Calculated properties

HSE06 ΔSCF on r2SCAN+rVV10 geometries gives a surface Hf atom (bonded to 6 O, and to Cl of the adsorbate; 1.1 Å below the adsorbate-free surface's top heavy atom) beside intact adsorbed AlCl3 on hydroxylated monoclinic HfO2(001), with 7.6 bridging OH per nm² (coverage 0.95 per nm²) (remark: its lab check passed, but had no case like this; at best metastable, as a reacted form is lower; less sure for a transition metal in a compound) a core-level Hf 4f7/2 binding-energy shift (relative to the substrate's own line) of 0.45 eV.